Relaxed structures from a DFT study of a W vacancy near the interface of amorphous Al2O3 on monolayer WSe2

They can include metastable forms and reference structures, such as a clean host or a free molecule. Learned potentials proposed many of the starting structures, and made any amorphous part.

A periodic cell (Al64H8O100Se32W15, charge -2), relaxed in r2SCAN+rVV10:
219
Lattice="13.1978 0 0 0 11.4296 0 0 0 19.3007" pbc="T T T"
Se 5.946 9.609 1.449
Se 7.52 1.05 1.514
Se 5.796 3.82 1.539
Se 7.524 6.677 1.497
Se 9.166 9.599 1.54
Se 4.131 0.917 1.621
Se 0.828 1.01 1.627
Se 10.776 1.02 1.629
Se 2.503 3.839 1.559
Se 9.114 3.866 1.64
Se 0.818 6.733 1.618
Se 12.398 9.606 1.611
Se 12.395 3.893 1.676
Se 10.778 6.742 1.663
Se 2.482 9.556 1.744
Se 4.177 6.999 1.981
W 7.523 8.57 3.142
W 5.946 0.025 3.172
W 9.094 0.067 3.234
W 4.152 2.906 3.24
W 5.959 5.688 3.205
W 2.39 0.031 3.287
W 12.401 0.063 3.308
W 0.878 2.905 3.296
W 7.438 2.895 3.252
W 10.746 2.91 3.308
W 2.38 5.668 3.266
W 9.096 5.781 3.274
W 12.408 5.785 3.323
W 0.759 8.606 3.315
W 10.755 8.672 3.274
Se 4.15 7.028 4.389
Se 5.753 9.526 4.651
Se 4.193 0.914 4.842
Se 7.461 1.003 4.921
Se 5.786 3.858 4.927
Se 9.074 3.862 4.941
Se 7.455 6.754 4.911
Se 9.048 9.571 4.867
Se 0.834 1.033 4.978
Se 10.713 0.992 4.954
Se 2.541 3.828 4.97
Se 12.406 3.857 4.971
Se 0.851 6.71 4.968
Se 10.731 6.748 4.954
Se 2.419 9.589 4.969
Se 12.352 9.598 4.984
H 1.755 10.299 6.886
H 1.327 7.382 7.027
H 9.514 6.174 7.367
H 7.432 8.585 7.534
O 12.365 0.555 7.703
O 6.939 9.386 7.777
O 9.693 10.269 7.771
O 1.487 10.421 7.837
O 9.422 5.414 7.948
Al 10.628 0.409 8.015
O 1.362 2.326 7.951
O 1.277 7.535 7.995
O 6.818 6.083 8.133
O 4.181 7.469 8.093
O 9.09 1.119 8.241
O 7.022 3.368 8.319
O 6.621 0.497 8.373
O 4.247 1.903 8.405
O 11.574 3.155 8.367
O 12.015 5.93 8.39
Al 5.303 8.899 8.448
O 12.105 8.928 8.374
Al 8.02 10.888 8.359
Al 12.941 2.152 8.459
O 4.338 4.705 8.534
O 4.225 10.271 8.628
Al 13.012 10.506 8.562
Al 5.328 3.271 8.682
Al 12.826 7.342 8.736
Al 10.864 4.684 8.831
Al 7.901 4.931 8.804
Al 5.318 6.272 8.88
Al 5.033 0.392 8.99
Al 2.689 7.288 9.028
Al 2.572 1.985 9.071
Al 8.187 2.289 9.101
Al 10.542 9.441 9.06
Al 2.43 10.241 9.361
O 9.252 3.67 9.536
O 11.322 11.012 9.652
O 5.893 7.987 9.806
O 2.276 5.815 9.885
O 9.727 8.194 9.889
O 2.665 0.448 10.011
O 0.69 10.092 10.057
O 8.312 10.458 10.107
O 13.116 1.709 10.242
Al 3.564 4.571 10.202
O 2.839 8.629 10.207
O 2.444 3.143 10.453
O 5.241 3.352 10.524
O 0.072 7.396 10.488
O 4.879 5.89 10.646
O 5.055 0.595 10.739
O 7.698 1.726 10.674
O 7.548 4.995 10.665
O 10.58 5.466 10.666
Al 11.907 0.674 11.132
Al 0.957 5.942 11.124
Al 8.468 8.929 11.109
Al 9.172 4.387 11.237
O 0.005 4.421 11.262
Al 10.633 7.221 11.284
Al 13.131 9.183 11.383
Al 8.508 0.249 11.451
Al 0.858 2.761 11.496
Al 5.691 7.616 11.481
Al 6.098 1.777 11.556
Al 5.979 4.71 11.584
Al 3.467 0.57 11.661
O 10.193 0.88 11.665
O 11.408 8.816 11.724
O 9.013 7.418 11.972
Al 2.934 8.636 11.997
O 6.835 8.889 12.018
O 10.384 3.43 12.159
Al 11.664 4.688 12.171
O 12.572 10.795 12.26
O 3.558 10.318 12.407
O 1.944 6.173 12.505
O 9.018 10.046 12.489
O 7.01 0.386 12.571
O 1.82 0.952 12.555
O 6.381 6.317 12.642
O 4.321 7.751 12.621
O 1.259 8.834 12.56
O 12.501 1.808 12.66
O 6.548 3.255 12.653
O 11.602 6.438 12.664
O 4.254 1.846 12.804
O 4.449 4.728 13.016
O 1.735 3.413 13.061
O 8.687 5.067 13.137
Al 10.779 9.965 13.08
Al 10.545 1.879 13.22
Al 8.042 6.704 13.16
Al 0.262 0.466 13.487
Al 7.315 9.623 13.599
Al 2.571 5.063 13.713
O 8.678 2.164 13.77
O 12.164 4.258 13.827
Al 4.933 6.435 13.796
Al 2.682 1.915 13.9
Al 5.144 3.175 13.913
Al 7.906 3.733 13.925
O 10.756 0.04 14.065
Al 3.899 10.34 14.142
Al 7.471 0.959 14.159
Al 11.75 7.033 14.298
O 7.839 7.997 14.346
Al 1.132 8.933 14.304
Al 0.42 3.504 14.371
O 10.914 8.654 14.388
O 5.532 9.927 14.629
O 0.446 10.513 14.717
O 3.499 6.159 14.823
O 7.891 10.823 14.796
O 3.287 0.42 14.877
O 0.906 1.828 14.864
O 6.096 1.772 14.932
O 3.613 3.164 14.947
O 6.483 4.276 14.864
O 2.835 9.062 14.856
O 10.929 2.291 14.972
O 1.361 4.851 15.041
O 0.156 7.608 14.951
Al 11.156 4.028 15.324
O 5.768 6.943 15.434
O 11.032 5.909 15.478
Al 10.608 0.63 15.747
O 9.332 4.137 15.892
Al 7.499 7.611 16.08
Al 10.517 8.913 16.139
O 12.732 3.585 16.238
Al 4.331 6.402 16.334
O 8.898 1.173 16.383
Al 5.721 10.111 16.417
O 12.223 0.519 16.544
O 9.355 7.674 16.536
Al 6.549 4.66 16.57
O 9.892 10.454 16.556
Al 0.157 10.558 16.551
Al 8.195 10.875 16.553
Al 3.176 0.479 16.655
Al 6.036 1.729 16.709
Al 0.293 1.859 16.703
Al 3.552 3.428 16.707
Al 0.828 4.766 16.713
Al 9.571 5.896 16.655
Al 2.984 8.929 16.686
O 7.684 5.954 16.836
Al 0.151 7.773 16.788
O 7.141 9.186 16.817
O 12.109 9.034 16.894
Al 8.913 2.788 17.014
O 4.765 4.758 16.983
O 1.298 9.148 17
O 4.028 10.35 16.97
O 6.552 0.119 17.079
O 1.477 0.459 17.087
O 4.288 1.838 17.156
O 7.1 3.076 17.258
O 1.92 3.476 17.288
O 3.703 7.568 17.37
O 0.46 6.251 17.46
O 10.3 5.359 18.137
O 10.217 2.783 18.168
H 11.747 2.304 18.343
O 12.752 2.146 18.41
H 10.372 3.736 18.399
H 10.555 5.975 18.833
H 13.095 2.83 19.006

A periodic cell (Al64H8O100Se32W15, charge -2), relaxed in r2SCAN+rVV10:
219
Lattice="13.1978 0 0 0 11.4296 0 0 0 19.3007" pbc="T T T"
Se 6.051 9.589 1.325
Se 7.602 0.98 1.501
Se 7.528 6.578 1.523
Se 9.237 9.515 1.535
Se 4.201 0.832 1.605
Se 0.887 0.949 1.616
Se 10.852 0.955 1.62
Se 2.57 3.746 1.603
Se 5.874 3.725 1.574
Se 9.188 3.801 1.634
Se 12.499 9.524 1.63
Se 12.471 3.841 1.677
Se 0.968 6.667 1.67
Se 4.24 6.668 1.687
Se 10.858 6.665 1.666
Se 2.605 9.516 1.735
W 7.529 8.508 3.095
W 6.024 11.361 3.148
W 4.229 2.781 3.248
W 5.873 5.63 3.243
W 9.17 11.423 3.218
W 12.472 -0.001 3.305
W 0.919 2.825 3.303
W 7.538 2.81 3.255
W 10.82 2.849 3.306
W 2.64 5.632 3.291
W 9.159 5.702 3.273
W 12.494 5.711 3.332
W 0.895 8.559 3.335
W 10.827 8.584 3.271
W 2.453 11.393 3.273
Se 5.714 9.423 4.564
Se 4.27 0.805 4.838
Se 9.083 9.483 4.832
Se 7.533 0.904 4.907
Se 10.776 0.921 4.946
Se 5.874 3.725 4.922
Se 9.147 3.796 4.948
Se 0.984 6.636 4.947
Se 4.257 6.557 4.931
Se 7.477 6.689 4.87
Se 0.898 0.956 4.982
Se 2.606 3.716 4.957
Se 12.474 3.794 4.985
Se 10.802 6.678 4.953
Se 2.502 9.545 5.006
Se 12.428 9.525 4.972
H 1.759 10.283 6.888
H 1.336 7.333 7.031
H 9.492 6.197 7.377
H 7.395 8.629 7.473
O 12.352 0.562 7.699
O 6.905 9.422 7.743
O 9.674 10.278 7.757
O 1.477 10.42 7.833
O 1.344 2.335 7.944
O 9.402 5.422 7.937
Al 10.614 0.416 8.015
O 1.262 7.532 7.991
O 6.802 6.091 8.122
O 4.164 7.5 8.133
O 9.077 1.132 8.227
O 7 3.381 8.311
Al 8.002 10.906 8.346
O 6.612 0.531 8.374
O 4.228 1.918 8.398
O 11.557 3.165 8.355
O 11.993 5.941 8.38
O 12.087 8.936 8.365
Al 12.924 2.161 8.455
O 4.312 4.719 8.532
Al 5.292 8.916 8.462
O 4.215 10.291 8.635
Al 13 10.512 8.553
Al 5.305 3.289 8.674
Al 12.81 7.349 8.73
Al 10.844 4.692 8.823
Al 7.882 4.94 8.797
Al 5.298 6.281 8.86
Al 5.02 0.413 8.987
Al 2.668 7.302 9.042
Al 10.522 9.45 9.05
Al 2.554 2.001 9.066
Al 8.16 2.294 9.087
Al 2.416 10.257 9.361
O 9.232 3.676 9.523
O 11.298 11.021 9.643
O 5.922 8.012 9.804
O 2.262 5.829 9.901
O 9.704 8.204 9.879
O 2.644 0.465 10.009
O 0.67 10.107 10.051
O 8.285 10.47 10.095
O 13.094 1.722 10.237
Al 3.551 4.584 10.205
O 2.817 8.649 10.213
O 2.425 3.156 10.45
O 5.218 3.373 10.518
O 0.056 7.408 10.482
O 4.871 5.915 10.635
O 5.035 0.618 10.735
O 7.683 1.741 10.668
O 7.532 5.004 10.658
O 10.559 5.476 10.657
Al 11.886 0.685 11.125
Al 0.936 5.955 11.13
Al 8.434 8.938 11.096
Al 9.154 4.391 11.225
O 13.183 4.432 11.26
Al 10.607 7.232 11.276
Al 8.487 0.258 11.443
Al 13.11 9.195 11.377
Al 0.839 2.772 11.494
Al 5.673 7.625 11.472
Al 6.085 1.792 11.552
Al 5.963 4.728 11.576
Al 3.448 0.591 11.657
O 10.172 0.891 11.657
O 11.388 8.825 11.716
O 8.986 7.428 11.96
Al 2.917 8.657 12
O 6.809 8.903 12.022
O 10.365 3.439 12.151
Al 11.643 4.698 12.167
O 12.55 10.807 12.252
O 3.54 10.338 12.404
O 1.796 0.971 12.548
O 1.912 6.19 12.518
O 8.995 10.057 12.475
O 6.99 0.404 12.564
O 6.526 3.27 12.646
O 6.362 6.328 12.639
O 4.302 7.763 12.614
O 1.238 8.851 12.554
O 12.477 1.819 12.654
O 11.576 6.449 12.658
O 4.229 1.864 12.801
O 4.426 4.744 13.007
O 1.712 3.429 13.06
O 8.67 5.078 13.133
Al 10.754 9.975 13.07
Al 10.523 1.89 13.214
Al 8.024 6.714 13.155
Al 0.239 0.478 13.479
Al 7.293 9.628 13.599
Al 2.549 5.078 13.716
O 8.658 2.177 13.763
O 12.142 4.269 13.825
Al 4.914 6.448 13.791
Al 2.66 1.932 13.896
Al 5.121 3.19 13.906
Al 7.883 3.745 13.916
O 10.731 0.049 14.057
Al 3.88 10.359 14.139
Al 7.452 0.97 14.154
Al 11.727 7.043 14.292
O 7.825 8.005 14.343
Al 1.108 8.945 14.297
Al 0.4 3.52 14.371
O 10.891 8.664 14.382
O 5.509 9.939 14.629
O 0.421 10.526 14.709
O 3.483 6.171 14.822
O 2.811 9.081 14.844
O 7.871 10.832 14.787
O 3.264 0.438 14.872
O 0.882 1.842 14.859
O 6.074 1.784 14.925
O 3.59 3.182 14.944
O 6.463 4.287 14.858
O 0.132 7.62 14.945
O 10.909 2.3 14.966
O 1.339 4.865 15.045
Al 11.135 4.037 15.322
O 5.752 6.954 15.429
O 11.011 5.92 15.474
Al 10.583 0.638 15.738
O 9.315 4.146 15.891
Al 7.48 7.619 16.077
Al 10.494 8.924 16.132
O 12.711 3.594 16.241
Al 4.316 6.416 16.333
O 8.872 1.182 16.37
Al 5.696 10.118 16.418
O 12.197 0.526 16.535
O 9.336 7.683 16.536
Al 0.133 10.568 16.542
Al 8.17 10.882 16.546
Al 3.153 0.496 16.65
Al 6.53 4.67 16.564
O 9.868 10.464 16.552
Al 6.014 1.74 16.701
Al 0.266 1.864 16.691
Al 3.533 3.446 16.706
Al 0.806 4.779 16.717
Al 9.551 5.905 16.652
Al 2.96 8.947 16.673
O 7.667 5.963 16.831
Al 0.127 7.784 16.78
O 7.122 9.197 16.809
O 12.085 9.046 16.889
Al 8.892 2.794 17.005
O 4.75 4.771 16.977
O 1.274 9.16 16.99
O 4.002 10.368 16.964
O 6.529 0.129 17.072
O 1.454 0.47 17.078
O 4.266 1.852 17.151
O 7.081 3.084 17.252
O 1.904 3.498 17.294
O 3.683 7.591 17.352
O 0.42 6.263 17.461
O 10.274 5.36 18.136
O 10.201 2.777 18.156
H 11.738 2.292 18.343
O 12.742 2.134 18.408
H 10.36 3.729 18.388
H 10.594 5.977 18.801
H 13.088 2.825 18.996

A periodic cell (Al64H8O100Se32W15, charge -2), relaxed in r2SCAN+rVV10:
219
Lattice="13.1978 0 0 0 11.4296 0 0 0 19.3007" pbc="T T T"
Se 5.948 9.593 1.387
Se 7.516 6.64 1.54
Se 4.172 0.906 1.583
Se 7.534 0.986 1.563
Se 10.812 0.998 1.647
Se 2.541 3.736 1.594
Se 5.863 3.738 1.596
Se 4.221 6.531 1.569
Se 9.197 9.553 1.556
Se 12.423 9.578 1.614
Se 0.896 0.93 1.677
Se 9.158 3.838 1.656
Se 12.449 3.878 1.688
Se 0.99 6.728 1.726
Se 10.846 6.704 1.676
Se 2.606 9.467 1.81
W 7.479 8.595 3.136
W 9.142 0.012 3.25
W 5.883 5.67 3.204
W 5.867 11.406 3.178
W 2.565 0.028 3.329
W 12.415 0.008 3.328
W 4.196 2.797 3.267
W 7.515 2.847 3.284
W 0.89 2.854 3.315
W 10.798 2.893 3.327
W 2.666 5.575 3.296
W 9.149 5.752 3.287
W 12.471 5.751 3.346
W 10.8 8.613 3.291
W 0.845 8.728 3.328
Se 5.655 9.395 4.594
Se 4.255 0.901 4.943
Se 7.471 0.918 4.912
Se 5.846 3.799 4.92
Se 4.192 6.593 4.882
Se 1.015 6.715 4.9
Se 7.444 6.721 4.877
Se 9.062 9.512 4.869
Se 0.886 0.968 4.973
Se 10.743 0.968 4.971
Se 2.567 3.716 4.984
Se 9.125 3.842 4.969
Se 12.46 3.838 5.002
Se 10.789 6.713 4.974
Se 2.474 9.585 5.044
Se 12.372 9.569 5.019
H 1.75 10.314 6.91
H 1.324 7.334 7.032
H 9.486 6.21 7.405
H 7.393 8.635 7.492
O 12.347 0.571 7.718
O 6.902 9.428 7.761
O 9.671 10.284 7.781
O 1.469 10.434 7.86
Al 10.61 0.423 8.032
O 1.342 2.345 7.965
O 9.397 5.431 7.961
O 1.256 7.529 7.995
O 6.797 6.097 8.143
O 4.16 7.503 8.143
O 9.073 1.137 8.247
O 6.996 3.386 8.33
O 6.608 0.536 8.398
O 4.224 1.924 8.421
O 11.556 3.175 8.375
O 11.986 5.95 8.399
O 12.086 8.944 8.388
Al 7.999 10.912 8.367
Al 12.921 2.169 8.474
Al 5.286 8.921 8.476
O 4.31 4.725 8.552
Al 12.994 10.523 8.579
Al 5.302 3.294 8.697
Al 12.808 7.355 8.745
O 4.21 10.297 8.652
Al 10.84 4.7 8.844
Al 7.878 4.945 8.818
Al 5.294 6.288 8.883
Al 5.016 0.418 9.009
Al 2.661 7.308 9.049
Al 2.55 2.007 9.088
Al 8.155 2.298 9.107
Al 10.52 9.456 9.072
Al 2.411 10.264 9.383
O 9.228 3.681 9.542
O 11.298 11.028 9.664
O 5.91 8.017 9.822
O 2.258 5.835 9.914
O 9.702 8.209 9.899
O 2.643 0.471 10.03
O 0.667 10.114 10.076
O 8.284 10.475 10.115
Al 3.546 4.592 10.224
O 2.812 8.652 10.227
O 13.093 1.727 10.256
O 2.422 3.163 10.471
O 5.216 3.377 10.539
O 0.055 7.413 10.498
O 7.681 1.746 10.689
O 7.529 5.008 10.679
O 10.557 5.479 10.678
O 4.867 5.919 10.656
O 5.034 0.621 10.757
Al 11.885 0.691 11.146
Al 0.934 5.96 11.146
Al 8.435 8.943 11.117
Al 9.151 4.395 11.245
O 13.18 4.437 11.28
Al 10.605 7.235 11.296
Al 13.108 9.198 11.397
Al 8.486 0.263 11.464
Al 0.836 2.778 11.514
Al 5.671 7.631 11.491
Al 6.082 1.796 11.573
Al 5.959 4.732 11.598
Al 3.446 0.594 11.678
O 10.171 0.895 11.678
O 11.386 8.829 11.735
O 8.985 7.433 11.981
Al 2.914 8.659 12.015
O 6.809 8.907 12.04
O 10.363 3.444 12.172
Al 11.641 4.702 12.189
O 12.547 10.81 12.275
O 3.538 10.34 12.422
O 1.913 6.191 12.533
O 8.995 10.061 12.496
O 6.989 0.407 12.584
O 1.795 0.973 12.569
O 4.299 7.768 12.633
O 1.236 8.853 12.573
O 12.477 1.823 12.674
O 6.525 3.274 12.667
O 6.36 6.333 12.658
O 11.576 6.453 12.678
O 4.229 1.868 12.821
O 4.426 4.748 13.028
O 1.711 3.433 13.081
Al 10.755 9.98 13.09
Al 10.522 1.894 13.235
O 8.668 5.082 13.154
Al 8.022 6.718 13.175
Al 0.238 0.482 13.5
Al 7.293 9.633 13.618
Al 2.548 5.082 13.736
O 8.657 2.181 13.785
O 12.141 4.273 13.847
Al 4.912 6.453 13.811
Al 2.659 1.936 13.916
Al 5.12 3.194 13.928
Al 7.881 3.748 13.934
O 10.73 0.055 14.078
Al 7.45 0.974 14.175
Al 3.879 10.361 14.157
Al 11.727 7.047 14.312
Al 1.108 8.949 14.316
Al 0.399 3.523 14.392
O 7.824 8.01 14.363
O 10.892 8.669 14.401
O 5.509 9.942 14.648
O 0.421 10.529 14.729
O 3.481 6.176 14.841
O 7.871 10.837 14.808
O 3.264 0.441 14.89
O 0.882 1.845 14.88
O 6.073 1.787 14.946
O 6.463 4.29 14.879
O 2.81 9.085 14.864
O 10.909 2.304 14.987
O 3.589 3.185 14.964
O 0.133 7.624 14.965
O 1.338 4.868 15.066
Al 11.135 4.041 15.345
O 5.752 6.957 15.448
O 11.012 5.925 15.495
Al 10.584 0.643 15.76
O 9.317 4.151 15.917
Al 7.479 7.624 16.096
Al 10.495 8.928 16.151
O 12.711 3.596 16.265
O 8.874 1.187 16.395
Al 4.316 6.42 16.353
Al 5.697 10.123 16.437
O 12.198 0.53 16.557
Al 6.53 4.674 16.585
O 9.336 7.688 16.555
O 9.869 10.468 16.571
Al 0.133 10.571 16.562
Al 8.171 10.887 16.566
Al 3.154 0.5 16.667
Al 6.015 1.744 16.722
Al 0.267 1.868 16.714
Al 3.533 3.45 16.726
Al 0.806 4.782 16.739
Al 9.552 5.91 16.673
Al 2.96 8.951 16.693
Al 0.128 7.788 16.801
O 7.122 9.201 16.83
O 7.667 5.967 16.852
O 12.086 9.049 16.909
Al 8.894 2.799 17.031
O 4.75 4.774 16.995
O 1.274 9.164 17.013
O 4.003 10.372 16.984
O 6.529 0.133 17.092
O 1.455 0.473 17.098
O 4.267 1.856 17.171
O 7.081 3.089 17.273
O 1.904 3.501 17.315
O 3.685 7.597 17.37
O 0.42 6.266 17.481
O 10.201 2.784 18.183
O 10.276 5.369 18.158
O 12.749 2.13 18.436
H 11.748 2.295 18.376
H 10.362 3.736 18.414
H 10.605 5.991 18.813
H 13.105 2.807 19.033

A periodic cell (Al64H8O100Se32W15, charge -1, net moment 1 μB), relaxed in r2SCAN+rVV10:
219
Lattice="13.1978 0 0 0 11.4296 0 0 0 19.3007" pbc="T T T"
Se 5.981 9.681 1.329
Se 7.538 1.052 1.523
Se 5.843 3.775 1.549
Se 7.476 6.708 1.519
Se 9.213 9.614 1.51
Se 0.886 0.992 1.638
Se 4.15 0.962 1.562
Se 10.81 1.047 1.607
Se 2.527 3.828 1.58
Se 9.137 3.901 1.611
Se 4.221 6.632 1.577
Se 10.815 6.757 1.613
Se 12.439 9.616 1.601
Se 12.431 3.934 1.651
Se 0.952 6.769 1.689
Se 2.637 9.507 1.802
W 5.875 0.048 3.136
W 7.489 8.694 3.096
W 9.141 0.067 3.21
W 4.183 2.868 3.24
W 7.498 2.911 3.247
W 5.819 5.687 3.167
W 9.13 5.808 3.243
W 2.518 0.068 3.306
W 12.419 0.068 3.294
W 0.876 2.914 3.283
W 10.776 2.946 3.283
W 2.595 5.662 3.304
W 12.433 5.812 3.311
W 0.853 8.733 3.317
W 10.787 8.653 3.256
Se 5.677 9.472 4.577
Se 7.404 6.787 4.81
Se 9.069 9.579 4.843
Se 4.237 0.95 4.894
Se 7.471 0.978 4.875
Se 10.739 1.025 4.93
Se 5.83 3.843 4.906
Se 9.109 3.902 4.93
Se 4.165 6.645 4.87
Se 0.946 6.748 4.913
Se 10.753 6.763 4.947
Se 0.864 1.031 4.957
Se 2.544 3.773 4.959
Se 12.431 3.889 4.962
Se 2.465 9.641 5.031
Se 12.37 9.617 4.976
H 1.739 10.35 6.927
H 1.338 7.368 7.056
H 9.491 6.216 7.442
H 7.392 8.54 7.625
O 12.326 0.556 7.721
O 6.903 9.366 7.778
O 9.667 10.264 7.792
O 1.457 10.431 7.872
O 1.34 2.314 7.963
O 9.398 5.415 7.963
O 1.263 7.529 8.018
Al 10.599 0.4 8.086
O 6.801 6.089 8.145
O 9.059 1.119 8.249
O 4.161 7.479 8.155
O 7.001 3.368 8.338
O 6.583 0.475 8.365
O 4.224 1.905 8.425
O 11.561 3.169 8.373
O 11.982 5.947 8.389
O 12.084 8.93 8.389
Al 7.986 10.876 8.378
Al 12.918 2.153 8.481
Al 5.279 8.901 8.502
O 4.32 4.703 8.562
Al 12.983 10.512 8.594
Al 5.308 3.269 8.718
O 4.194 10.271 8.656
Al 7.878 4.935 8.828
Al 12.809 7.344 8.759
Al 10.846 4.692 8.853
Al 5.3 6.27 8.901
Al 5.006 0.391 9.014
Al 2.548 1.986 9.095
Al 8.175 2.297 9.122
Al 2.667 7.289 9.073
Al 10.517 9.427 9.082
Al 2.403 10.243 9.398
O 9.237 3.673 9.554
O 11.293 11.007 9.678
O 5.906 7.991 9.841
O 2.257 5.813 9.923
O 9.693 8.182 9.904
O 2.64 0.452 10.039
O 0.662 10.093 10.084
O 8.281 10.453 10.124
Al 3.546 4.571 10.233
O 2.813 8.634 10.246
O 13.09 1.708 10.261
O 2.422 3.142 10.477
O 0.056 7.393 10.508
O 5.219 3.354 10.553
O 7.672 1.721 10.683
O 7.529 4.994 10.684
O 10.565 5.466 10.684
O 4.864 5.895 10.671
O 5.032 0.601 10.76
Al 8.435 8.924 11.132
Al 11.884 0.678 11.164
Al 0.938 5.941 11.161
Al 9.154 4.39 11.261
O 13.187 4.417 11.292
Al 10.608 7.218 11.306
Al 13.108 9.178 11.408
Al 8.481 0.245 11.471
Al 0.841 2.756 11.526
Al 5.672 7.614 11.513
Al 6.078 1.781 11.578
Al 5.961 4.714 11.612
Al 3.446 0.575 11.687
O 10.166 0.881 11.683
O 11.383 8.815 11.731
O 8.992 7.418 11.997
Al 2.915 8.634 12.035
O 6.811 8.889 12.055
O 10.364 3.429 12.182
Al 11.647 4.683 12.197
O 12.545 10.791 12.286
O 3.532 10.323 12.435
O 1.922 6.182 12.544
O 8.994 10.047 12.507
O 6.985 0.396 12.587
O 1.792 0.966 12.576
O 1.234 8.835 12.585
O 12.474 1.804 12.68
O 6.529 3.257 12.678
O 6.365 6.315 12.673
O 11.586 6.436 12.684
O 4.304 7.75 12.657
O 4.23 1.852 12.831
O 4.431 4.732 13.046
O 1.717 3.422 13.097
Al 10.756 9.966 13.093
Al 10.519 1.877 13.245
O 8.673 5.067 13.156
Al 8.027 6.704 13.189
Al 0.238 0.466 13.508
Al 7.294 9.614 13.633
Al 2.557 5.072 13.749
O 8.658 2.164 13.802
Al 4.924 6.432 13.832
Al 2.664 1.924 13.924
Al 5.123 3.179 13.941
Al 7.887 3.735 13.944
O 12.144 4.253 13.856
O 10.726 0.04 14.083
Al 7.441 0.961 14.177
Al 3.877 10.346 14.168
Al 11.735 7.032 14.316
Al 1.107 8.935 14.325
Al 0.408 3.517 14.403
O 7.822 7.993 14.38
O 10.902 8.654 14.402
O 5.505 9.923 14.663
O 0.42 10.514 14.742
O 7.863 10.828 14.818
O 3.26 0.427 14.901
O 0.873 1.832 14.89
O 6.474 4.282 14.891
O 3.494 6.159 14.863
O 2.807 9.07 14.88
O 6.07 1.777 14.956
O 10.91 2.286 15.005
O 3.59 3.173 14.98
O 0.14 7.607 14.981
O 1.336 4.871 15.078
Al 11.136 4.025 15.348
O 11.024 5.91 15.502
O 5.77 6.927 15.485
Al 10.571 0.619 15.764
O 9.316 4.143 15.919
Al 7.491 7.605 16.12
Al 10.494 8.915 16.147
O 12.72 3.58 16.277
O 8.879 1.168 16.422
Al 4.323 6.402 16.377
Al 5.693 10.11 16.448
O 12.18 0.498 16.569
Al 6.545 4.669 16.596
O 9.341 7.673 16.553
O 9.86 10.447 16.574
Al 0.126 10.547 16.572
Al 8.165 10.872 16.576
Al 3.147 0.49 16.676
Al 6.011 1.733 16.731
Al 0.226 1.831 16.697
Al 3.545 3.45 16.742
Al 9.577 5.901 16.692
Al 2.956 8.935 16.703
Al 0.807 4.78 16.75
Al 0.115 7.775 16.809
O 7.119 9.186 16.848
O 7.696 5.947 16.907
O 12.08 9.039 16.916
Al 8.893 2.788 17.029
O 4.77 4.763 17.02
O 1.27 9.141 17.038
O 3.996 10.358 17
O 6.524 0.121 17.105
O 1.443 0.467 17.107
O 4.262 1.845 17.186
O 7.084 3.075 17.284
O 1.94 3.569 17.369
O 3.663 7.571 17.389
O 0.299 6.235 17.506
O 10.189 2.819 18.198
O 10.401 5.427 18.171
H 11.298 5.772 18.267
O 12.732 2.126 18.433
H 11.733 2.312 18.373
H 10.371 3.777 18.387
H 13.109 2.83 18.982
